MnVP2O8F2 (space group P-1), neutral O vacancy (site 1 of 4), 28-atom cell, from the pure elements / HSE06 / E_f: 0.95 eV
ordered Y3CuSnSe0.5S6.5 (space group No. 143) / HSE06 / lattice constant a: 9.772 Å / c-axis length: 6.267 Å
Hf10Ge7 (space group P-31m), neutral Hf vacancy (site 2 of 3), 34-atom cell / r2SCAN / N(E) within ~0.4 eV of EF: 0.538 states/eV per atom
SrCa5Mg4 (space group P4/mmm), (110) surface, 11.1 Å film / r2SCAN+SOC / electron work function: 3.03 eV
LaIrGe2Si (space group I4mm), (100) surface, 8.8 Å film / r2SCAN / N(E) within ~0.2 eV of EF: 0.500 states/eV per atom
cubic CaSiO3 perovskite (space group Pm-3m), Fe substituting for Si, 1 in 8 / PBEsol+U+SOC (remark: doubtful: the moment doesn't fit the electron count, so bands are partly filled on this k-mesh) / total magnetic moment per cell: 5.275 μ_B / highest spin magnetic moment among all atomic sites: 4.325 μ_B / maximum on-site orbital magnetic moment (absolute value): 0.011 μ_B
ordered Ga0.5Al0.5As0.875Sb0.125 (space group No. 8) / r2SCAN / lattice constant a: 26.56 Å / b lattice parameter: 4.057 Å / c-axis length: 7.017 Å
Ba5Pd2Bi (space group No. 69), neutral Pd self-interstitial, 32-atom cell, from the pure elements / r2SCAN+SOC (remark: doubtful: it includes the strain energy of another functional's geometry) / E_f: -0.12 eV
TaMo3S7Te (space group P3m1) / optB88-vdW / N(E) within ~0.4 eV of EF: 0.240 states/eV per atom
La4SbSe3 (space group Pmmm), Cl substituting for Se (site 2 of 2), 1 in 12 / LDA / N(E) within ~0.4 eV of EF: 0.523 states/eV per atom
ordered In0.375Ga0.625N (space group No. 6), neutral missing In atom (site 1 of 3), 32-atom cell, from the pure elements / r2SCAN+D3(BJ)-ATM (remark: doubtful: it includes the strain energy of another functional's geometry) / E_f: 5.99 eV
Ca2IrPt3Al4 (space group C222) / SOGGA11 / N(E) within ~0.4 eV of EF: 0.406 states/eV per atom
Sc2CoGa, (110) film, about 9 Å thick / PBEsol (remark: not the ground state) / lattice constant a: 4.524 Å / b lattice parameter: 6.398 Å / mean nearest-neighbour (NN) spacing: 2.539 Å / vertical distance between the top and bottom atoms: 7.161 Å
Mn2Fe5Co (space group No. 160) / PET-OMat-S (machine-learned potential) / E_form: 0.08 eV per atom
Pt2Ag5 (001) (space group No. 12), 12.4 Å film / PBEsol / electron work function: 4.31 eV
NbVO5 (space group C2/m), Mo substituting for Nb, 1 in 6 / r2SCAN+D3(BJ) / substitution energy: 2.75 eV